First-principles data

At the r2SCAN level, Ge (Fd-3m) with Be on 3.12% of the Ge sites (1.4×10²¹ cm⁻³) (periodic array of neutral dopants, at the undoped r2SCAN lattice, no spin-orbit coupling, conduction band edge taken at L) (remark: the same calculation in HSE06 missed its lab check) shows an absorption-edge blueshift for the pristine host with as many holes and a uniform compensating background of 1.296 eV, a hole effective mass from the plasma frequency (undoped host in jellium, same p) of 0.363 m_e and a bare plasma frequency ω<sub>p</sub> of the pristine host at equal hole density in a uniform neutralising background of 3.22 eV. At the HSE06 ΔSCF on r²SCAN+rVV10 geometries level, a surface N atom (bonded to 3 Si; 2.0 Å below the adsorbate-free surface's top heavy atom; one of 2 alike) beside intact adsorbed BCl3 on bare β-Si3N4(10-10) (coverage 0.76 per nm²) (remark: its lab check passed, but had no case like this; at best metastable, as a reacted form is lower; a bond of the surface opens) shows a N 1s core-level binding energy (CLBE, from the surface's pre-adsorption vacuum level, aligned to one measured peak) of 403.31 eV and a nitrogen 1s core-electron binding energy shift (ΔCEBE) from the same level in the substrate of -0.28 eV. According to PBEsol on r²SCAN+rVV10 geometries, a free-standing (101) film of 3 cation layers cut from rutile (P42/mnm) SnO2 (bare) (remark: not checked against measurements) has a surface energy σ (mean of both faces) of 1.57 J m⁻², a ΔE vs. bulk rutile (P42/mnm) of 888.6 meV per cation and an unsigned vacuum potential jump ΔV<sub>vac</sub> between opposite faces of 0.00 eV. According to r²SCAN+rVV10, polar orthorhombic (Pca21) HfO<sub>2</sub> with La on 3.12% of the cation sites and P on 3.12% of the cation sites (stress-free, single Hf<sub>30</sub>LaPO<sub>64</sub> special quasirandom structure, collective polarization reversal through the nonpolar tetragonal intermediate) (remark: the tetragonal structure is distorted) has an average volume per cation in the transition-state structure of 33.76 Å³ and a calculated electronic band gap (at the transition state) of 4.80 eV. According to detailed balance with unit sticking on RPBE//rev-vdW-DF2, CO<sub>2</sub> adsorbed on the (10-11) facet of Ni<sub>2</sub>Al<sub>3</sub> with Al as the terminating layer (remark: the same calculation in rev-vdW-DF2 missed its lab check on binding energies) has a log10 of the desorption rate constant in s⁻¹ at 200 °C of 4.1, a log10 of the desorption rate constant in s⁻¹ at 300 °C of 6.3 and a log10 of the desorption rate constant in s⁻¹ at 400 °C of 7.8. At the HSE06-D3(BJ)//r²SCAN+rVV10 level, the etch step (*O)SiF3 + H2O(g) + H2O(g) → *OH + H2O(g) + SiF3(OH)(g) (H2O breaking the last Si-O back bond, with a second H2O as the proton's relay; once the site has reacted with 2 HF) on α-cristobalite SiO<sub>2</sub>(101) slab terminated by 4.9 single Si–OH groups per nm² of surface (simulation box with 1.63 nm² in-plane area) (remark: r2SCAN+rVV10 missed its lab check on barriers; a higher saddle may lie on the way; the saddle covers only a later part of the step; the saddle covers only part of the step) shows an E(TS) − E(adsorbed products) of 0.72 eV. At the B2GP-PLYP-D3(BJ)//ωB97X-D3(BJ) level, the gas-phase dissociative ionization e⁻ + TeMe(NiPr2) → Te(NiPr2)⁺ + CH3 + 2 e⁻ (remark: not checked against measurements; a ground state's spin is unsure) shows a minimum energy thermochemically required for the reaction at 0 K of 8.99 eV. According to PBEsol, N-doped tetragonal (P42/nmc) ZrO<sub>2</sub> with N on 3.12% of anion sites and charge-compensating O vacancies on 1.56% of O sites (in-plane lattice fixed to that of the (001)-oriented polar phase under 0% biaxial strain, own lowest-energy orientation, Zr<sub>32</sub>O<sub>61</sub>N<sub>2</sub> supercell) (remark: the same calculation in r2SCAN+rVV10 missed its lab check) has a ΔE relative to the polar Pca2_1 film of 21.4 meV per formula unit. At the PBEsol ΔSCF on r²SCAN+rVV10 geometries level, an O atom (bonded to H and C, and to La of the surface; donating an H bond to O) of intact adsorbed iPrOH on unfunctionalized (0001) face of hexagonal La<sub>2</sub>O<sub>3</sub> (surface coverage 0.83 nm⁻²) (remark: its lab check passed, but had no case like this; a little less sure, as it converged slowly) shows an O 1s core-level binding energy (CLBE, from the surface's pre-adsorption vacuum level, aligned to one measured peak) of 536.72 eV. According to HSE06, Hf replacing In near the interface of an amorphous HfO<sub>2</sub> layer on amorphous In<sub>2</sub>O<sub>3</sub> (z = 3.0 Å into a-In<sub>2</sub>O<sub>3</sub> (z = 0 at interface 1), bonding neighbors: 6 O) (remark: one site in one model; shallow levels aren't counted; includes a wider rearrangement of the stack) has a q(E<sub>F</sub> = E<sub>VBM</sub>), a-In<sub>2</sub>O<sub>3</sub> of 3 e and an equilibrium charge state at E<sub>F</sub> = E<sub>C</sub> in a-In<sub>2</sub>O<sub>3</sub> of 1 e. At the HSE06 on r²SCAN geometries level, an In atom (bonded to 6 O; 3.70 Å from the defect) at an O vacancy holding one H (charge +1; as H on metal; the missing O was bonded to 4 In; nearest metals In at 2.3 Å, In at 2.4 Å, In at 2.5 Å, In at 2.6 Å and In at 3.5 Å) in amorphous In<sub>2</sub>O<sub>3</sub> (remark: such values missed their lab check, which had only other elements; a learned potential made the glass) shows a ¹¹⁵In NMR quadrupolar coupling parameter C_Q of -210 MHz. According to PBE0-D3(BJ)//ωB97X-D3(BJ), the gas-phase reaction MoH2Cp2 + Si(OH)3(Si(OH)3) → MoH(Si(OH)3)Cp2 + SiH(OH)3 (second reactant: a molecular model of an oxygen vacancy, which is an Si-Si bond; surface modeled: silica) (remark: not checked against measurements) has a ΔH<sub>r</sub>(T = 298 K) of -49.7 kJ/mol. According to RPBE//rev-vdW-DF2, CHCCHCO adsorbed on Al/Ru-terminated RuAl(110) (remark: the same calculation in rev-vdW-DF2 missed its lab check on binding energies) has an adsorption Gibbs free energy ΔG<sub>ads</sub>(T, p) at T = 200 °C and p = 10 Pa, harmonic approximation of -1.36 eV, an adsorption Gibbs free energy ΔG<sub>ads</sub>(T, p) at T = 300 °C and p = 10 Pa, harmonic approximation of -1.03 eV and an adsorption Gibbs free energy ΔG<sub>ads</sub>(T, p) at T = 400 °C and p = 10 Pa, harmonic approximation of -0.72 eV. According to r²SCAN with semicore states, a Zn atom (bonded to 4 O at 1.85 to 2.35 Å) in amorphous In-Ga-Zn-O (In:Ga:Zn = 2:1:3) (quenched sample no. 7, free of defects) (remark: such values missed their lab check; a learned potential made the glass) has a ⁶⁷Zn C_Q of 50.8 MHz. According to HSE06 (partly with r²SCAN force constants) + T-matrix and Boltzmann transport, the point defect Na<sub>Ga</sub> in monoclinic Ga<sub>2</sub>O<sub>3</sub> (octahedral Ga site, neutral charge state, defect concentration 1 × 10²⁰ cm⁻³) (remark: the same calculation in r2SCAN missed its lab check; rough, as an atom is too loosely held to be harmonic) has an average phonon-defect relaxation rate 1/τ at 1.5 THz, force-constant change only of 210 ns⁻¹, an average phonon-defect relaxation rate 1/τ at 2 THz, force-constant change only of 57 ns⁻¹, an average phonon-defect relaxation rate 1/τ at 3 THz, force-constant change only of 140 ns⁻¹, an average phonon-defect relaxation rate 1/τ at 4 THz, force-constant change only of 130 ns⁻¹ and an average phonon-defect relaxation rate 1/τ at 6 THz, force-constant change only of 130 ns⁻¹. According to r2SCAN, Cd_Al substitutional defect at a 30° Shockley partial with Al core in cubic AlSb in F-43m, No. 216 (Burgers vector 1/6⟨112⟩, line along ⟨110⟩, glide plane (111), core structure: glide set, with its core atoms paired along the line, one defect per 17.5 Å of line) (remark: not checked against measurements; includes the potential of a charged line, which depends on the cell) has a (+1/-1) transition level above the bulk valence band maximum for the defect at the dislocation core of 0.56 eV. At the LAK on r²SCAN geometries level, an O atom (bonded to 1 In and 2 Ga at 1.83 to 2.09 Å) (the highest in coupling of 3 such) in a-InGaO (In:Ga = 1:2) (quenched sample no. 6, free of defects) (remark: such values missed their lab check; a learned potential made the glass) shows a ¹⁷O NMR quadrupolar coupling parameter C_Q of 5.36 MHz. At the r²SCAN+rVV10 level, one Ag adatom on the W(110) surface biaxially compressed by 1.5% (remark: this method missed its lab check on metal adatoms) shows an energy of adsorption from the free atom (negative for stable adsorption) of -3.155 eV. According to HSE06, (Sc, V) co-doped monoclinic Hf<sub>0.5</sub>Zr<sub>0.5</sub>O<sub>2</sub> (P21/c) with 9.38% Sc and 9.38% V on the cation sites (stress-free, Hf<sub>13</sub>Zr<sub>13</sub>Sc<sub>3</sub>V<sub>3</sub>O<sub>64</sub> SQS supercell, one configuration) has an average clamped static dielectric constant of 21.3, a lowest principal low-frequency permittivity at constant strain, electronic plus ionic of 16.1, an intermediate principal component of the static permittivity tensor (clamped) of 22.1 and a highest principal static relative permittivity at constant strain of 25.8. According to PBEsol ΔSCF on r²SCAN+rVV10 geometries, a surface Al atom (bonded to 3 N, and to F of the adsorbate; 1.8 Å below the adsorbate-free surface's top heavy atom; one of 2 alike) beside intact adsorbed WF6 on F-covered AlN(0001) (3 F per 4 topmost Al) (surface coverage 1.00 nm⁻²) (remark: its lab check passed, but had no case like this; the slab has an unscreened polarization field; the slab's own field lowers the top's lines by roughly 0.55 eV against the substrate's; a bond of the surface opens) has an aluminum 2p3/2 core-electron binding energy shift (ΔCEBE) from the same level in the substrate of 0.46 eV. At the HSE06//r²SCAN+rVV10 level, the reaction HCl(g) → HCl(surface, split or whole) on Si(111)-(2×2) with adatoms and rest atoms and 5.9 HCl nm⁻² adsorbed on the initially clean surface (periodic surface cell, 1.53 nm² in area) (remark: r2SCAN+rVV10 missed its lab check on metals; a rebuilt layer, which a real surface needn't reach) shows an avg. reaction energy, zero to current coverage of -2.16 eV and an average reaction energy from 3.9 per nm² to this coverage of -1.30 eV. At the r²SCAN+rVV10 level, the etch step (*Ge)GeH2F + HF(g) → *GeH + GeH2F2(g) (HF breaking the last Ge-Ge back bond) on H-terminated Ge(111) (one H per surface Ge atom) (simulation box with 1.25 nm² in-plane area) (remark: its k-points omit Γ, so the gap may be too wide) shows an E<sub>LUMO</sub> − E<sub>vac</sub> of the slab (after the step, any gaseous product desorbed) of -3.20 eV. According to r²SCAN+rVV10//rev-vdW-DF2, the surface reaction Ru(CH<sub>2</sub>CHCHCH<sub>2</sub>)(CO)<sub>3</sub>_ads → Ru(CO)<sub>3</sub>_ads + CH<sub>2</sub>CHCHCH<sub>2</sub>_ads on Ru(0001) with a H precoverage of 10.1 × 10¹⁴ atoms/cm² (slab area 1.59 × 10⁻¹⁴ cm² per cell) (remark: the same calculation in rev-vdW-DF2 missed its lab check on clean surfaces' barriers; a ligand is bound by another atom than usual; the barrier may be too high, as the path starts above the reactants' lowest state; the search may have missed a lower arrangement of the layer; no saddle was found on the path) has a maximum energy along the proposed reaction path, relative to the adsorbed reactant of 0.98 eV. At the DLPNO-CCSD(T)/CBS//B3LYP-D4 plus ωB97M-V/SMD solvation level, neutral In–As bond hydrolysis in In(OH)<sub>2</sub>(H<sub>2</sub>O)–AsH<sub>2</sub> (InAs cluster model) in water (no added explicit waters, c(etchant) = 1 mol dm⁻³, via hydrolysis) (remark: this method missed its lab check; includes the metal's uptake of water; the metal may hold too few waters) shows a reactant-complex free energy at 25 °C, referenced to the free reactants of 7.9 kJ/mol, a first-TS Gibbs energy measured from the separated reactants, 2 H transfers, 25 °C of 124.9 kJ/mol, a free energy of the intermediate with respect to the isolated reactants at 25 °C (bond unbroken, no new group on the metal center except water) of 53.2 kJ/mol and a Gibbs free energy of the product complex relative to the separated reactants at 25 °C of 66.1 kJ/mol. According to r²SCAN with semicore states, a Ga atom (bonded to 5 O at 1.90 to 1.93 Å) in a-GaZnO (Ga:Zn = 5:1) (quenched sample no. 5, free of defects) (remark: such values missed their lab check; a learned potential made the glass) has a ⁷¹Ga C_Q of -16.0 MHz. According to r2SCAN, interstitial Cr in PbZrO3 in Pbam (remark: this charge state isn't settled) has a distance between Cr and its nearest neighbor O in the -2 charge state of 2.03 Å and a distance between Cr and its nearest neighbor O in the -4 charge state of 2.04 Å. According to LAK on r²SCAN geometries, a Ga atom (bonded to 5 O; 2.65 Å from the defect) at interstitial H (charge -1; as a hydroxyl; nearest metals Ga at 2.3 Å, Ga at 2.6 Å, In at 2.6 Å, Ga at 2.6 Å and In at 2.7 Å) in a-InGaO (In:Ga = 1:1) (remark: such values missed their lab check; a learned potential made the glass; metals trap two of the electrons, and in HSE06 such forms are almost never as stable as charge +1; includes a lasting rearrangement of the glass) has a ⁷¹Ga C_Q of 12.5 MHz. According to rev-vdW-DF2, NH<sub>3</sub> substituting for S in freestanding monolayer 2H-WS<sub>2</sub> (remark: the same atoms are lower as another defect; not checked against measurements) has a formation energy when neutral (from N2 gas, H2 gas and α-S) of 2.08 eV. At the TASK on r²SCAN geometries level, BP (F-43m) at 6.25% Ge occupancy of the B site (2.7×10²¹ Ge atoms per cm³) (neutral dopants in a periodic supercell, undoped r2SCAN lattice parameters, without SOC) (remark: not checked against measurements) shows a free-electron density normalized to the dopant density (n/N<sub>dop</sub>) of 1. At the r2SCAN level, P_Al substitutional defect at the coincidence-site interface of IrAl(110) and Ta-terminated WC-structured TaN(0001) (solute coverage 1 atom per 1.14 nm², 9:16 coincidence cell, 5.9° rotation, TaN strained -0.4% and -4.2%) (remark: not checked against measurements; an idealized interface, with no sites tried inside the TaN) shows an E<sub>seg</sub>,min (from a substitutional site in bulk IrAl, negative if bound) of -2.25 eV. At the r2SCAN level, Be on Ga's site next to O on N's site in wurtzite GaN in P63mc (charge 0, atom: Be with 3 N at 1.73 Å, part of the defect) shows a ground-state Bader charge of Be of 1.71 e. At the r²SCAN+rVV10 level, a C atom (bonded to H and 2 C, and to 2 Ta of the surface) of intact adsorbed acetylacetone (enol) on Ta(110) (clean surface) (surface coverage 0.81 nm⁻²) shows an interatomic distance between bonded C and H atoms of 1.13 Å, a smallest bonded C–C distance of 1.47 Å, a largest bond length d(C–C) of 1.48 Å, a closest C–Ta contact distance to the surface of 2.23 Å, a length of the longest bond from carbon to surface tantalum of 2.39 Å and a height above the topmost non-hydrogen atom of the adsorbate-free surface of 1.9 Å.